With HSE06-D3(BJ)//r2SCAN+rVV10, we obtain for the reaction Zn* + HfCl4(g) → [1 Hf in Zn's place, with 2 Cl adsorbed]* + ZnCl2(g) at a top Zn atom (originally bonded to 3 O) on clean (10-10) facet of wurtzite-structure ZnO (1.34 nm² cell) (remark: not checked against measurements) a reaction energy of the conversion of -3.00 eV.
With RPBE//r2SCAN+rVV10, we obtain for the reaction Al* + SiF4(g) → [1 Si in Al's place, with 1 F adsorbed]* + AlF3(g) at a top Al atom (originally bonded to 3 O) on α-Al<sub>2</sub>O<sub>3</sub> (0001), clean surface (1.37 nm² cell) (remark: not checked against measurements) a reaction energy of the conversion of -0.92 eV.
Calculations on the reaction Cu* + SiCl4(g) → [1 Si in Cu's place, with 3 Cl adsorbed]* + CuCl(g) at a top Cu atom (originally bonded to 1 O) on bare Cu2O(111) (1.24 nm² cell) with r2SCAN+rVV10 (remark: not checked against measurements) yield a reaction energy of the conversion of -2.78 eV.
Calculations on the reaction Ga* + SiF4(g) → [1 Si in Ga's place, with 1 F adsorbed]* + GaF3(g) at a top Ga atom (originally bonded to 3 O) on clean β-Ga<sub>2</sub>O<sub>3</sub>(010) surface (1.37 nm² cell) with rev-vdW-DF2//r2SCAN+rVV10 (remark: not checked against measurements; the surface is metastable, as it has a lower form) yield a reaction energy of the conversion of 0.23 eV.
With ωB97M-V//r2SCAN+rVV10, we obtain for the reaction Ti* + 2 BBr3(g) → [2 B in Ti's place, with 2 Br adsorbed]* + TiBr4(g) at a top Ti atom (originally bonded to 5 O) on clean TiO<sub>2</sub>(110) (rutile) (1.15 nm² cell) (remark: not checked against measurements; sensitive to the slab's thickness) a reaction energy of the conversion of -3.63 eV.
With rev-vdW-DF2//r2SCAN+rVV10, we obtain for the reaction Sn* + TiCl4(g) → [1 Ti in Sn's place]* + SnCl4(g) at a top Sn atom (originally bonded to 5 O) on clean SnO<sub>2</sub>(110) (rutile) (1.29 nm² cell) (remark: not checked against measurements; sensitive to the slab's thickness) a reaction energy of the conversion of -0.74 eV.
With r2SCAN+rVV10, we obtain for the reaction Hf* + SiCl4(g) → [1 Si in Hf's place]* + HfCl4(g) at a top Hf atom (originally bonded to 6 O) on unmodified (-111) face of monoclinic-phase HfO<sub>2</sub> (1.31 nm² cell) (remark: not checked against measurements) a reaction energy of the conversion of 1.17 eV.
With HSE06-D3(BJ)//r2SCAN+rVV10, we obtain for the reaction Zr* + TiCl4(g) → [1 Ti in Zr's place]* + ZrCl4(g) at a top Zr atom (originally bonded to 6 O) on bare monoclinic ZrO2(-111) (1.33 nm² cell) (remark: not checked against measurements) a reaction energy of the conversion of 0.69 eV.
Calculations on the reaction Mg* + GaCl3(g) → [1 Ga in Mg's place, with 1 Cl adsorbed]* + MgCl2(g) at a top Mg atom (originally bonded to 5 O) on MgO(100) at zero adsorbate coverage (1.41 nm² cell) with ωB97M-V//r2SCAN+rVV10 (remark: not checked against measurements) yield a reaction energy of the conversion of 0.34 eV.
With ωB97M-V//r2SCAN+rVV10, we obtain for the reaction In* + SnCl4(g) → [1 Sn in In's place, with 1 Cl adsorbed]* + InCl3(g) at a top In atom (originally bonded to 5 O) on clean bixbyite In<sub>2</sub>O<sub>3</sub>(111) (1.78 nm² cell) (remark: not checked against measurements) a reaction energy of the conversion of -1.13 eV.
Calculations on the reaction Cr* + TiCl4(g) → [1 Ti in Cr's place, with 1 Cl adsorbed]* + CrCl3(g) at a top Cr atom (originally bonded to 5 O) on Cr<sub>2</sub>O<sub>3</sub>(01-12) at zero adsorbate coverage (1.32 nm² cell) with RPBE//r2SCAN+rVV10 (remark: not checked against measurements) yield a reaction energy of the conversion of 0.04 eV.
Calculations on the reaction Co* + BCl3(g) → [1 B in Co's place, with 1 Cl adsorbed]* + CoCl2(g) at a top Co atom (originally bonded to 5 O) on CoO(100) at zero adsorbate coverage (1.42 nm² cell) with r2SCAN+rVV10 (remark: not checked against measurements) yield a reaction energy of the conversion of -0.67 eV.